DFT results

Crystal; Case; Functional; Remark; E_ads of the molecule (negative = bound) [eV]
methylated a-SiO2 (SiOCH model) with 2.8 Si-CH3 and 1.4 OH per nm²; "RuO4 adsorbed on a full inhibitor layer of pivalic acid (bound by tBuCOOH + OH* → C5H9O2* + H2O; 0.7 per nm²), 1.45 nm² cell"; HSE06-D3(BJ)//r2SCAN+rVV10; "not checked against measurements; one patch of a glass that a learned potential made; the slab may have a lower form"; -0.68
bare Ru(0001); "tetrakis(dimethylamido)hafnium adsorbed on a full inhibitor layer of diethyl sulfide (bound by Et2S → C2H5S* + C2H5*; 2.5 per nm²), 1.57 nm² cell"; optB88-vdW//r2SCAN+rVV10; not checked against measurements; -1.06
amorphous Si3N4 with 4.3 NH2 and 4.3 NH per nm², carrying the product of N-H* + MoF6 → N-MoF5* + HF; H2 adsorbed, 1.16 nm² cell; rev-vdW-DF2//r2SCAN+rVV10; "not checked against measurements; one patch of a glass that a learned potential made; the precursor's own reaction is doubtful; the slab has a lower form"; -0.09
pristine W(110); "tris(dimethylamino)silane adsorbed on a full inhibitor layer of butanethiol (bound by BuSH → C4H9* + S* + ½ H2; 2.7 per nm²), less one molecule per cell,, 1.48 nm² cell"; optB88-vdW//r2SCAN+rVV10; not checked against measurements; -1.10
pristine TiN(100); "tetrakis(dimethylamido)zirconium adsorbed on a full inhibitor layer of acetic acid (bound by AcOH → C2H3O2* + ½ H2; 5.6 per nm²), 1.78 nm² cell"; r2SCAN+rVV10; "not checked against measurements; its electronic state is in doubt"; -0.55
amorphous TiO2 with 4.1 OH/nm²; "H2O adsorbed on a full inhibitor layer of acetic acid (bound by AcOH + OH* → C2H3O2* + H2O; 4.1 per nm²), 1.46 nm² cell"; HSE06-D3(BJ)//r2SCAN+rVV10; "r2SCAN+rVV10 missed its lab check on layers' densities and losses; includes a rearrangement of the surface; one patch of a glass that a learned potential made"; -0.65
bare amorphous HfO2 substrate; "MoO2Cl2 adsorbed on a full inhibitor layer of (dimethylamino)trimethylsilane (bound by SiMe3(NMe2) → SiC3H9* + C2H6N*; 0.8 per nm²), 1.19 nm² cell"; optB88-vdW//r2SCAN+rVV10; "not checked against measurements; includes a rearrangement of the surface; one patch of a glass that a learned potential made"; -1.49
pristine Cu(111); "HfCl4 adsorbed on a full inhibitor layer of pivalic acid (bound by tBuCOOH → C5H9O2* + ½ H2; 3.4 per nm²), 1.48 nm² cell"; rev-vdW-DF2//r2SCAN+rVV10; not checked against measurements; -0.30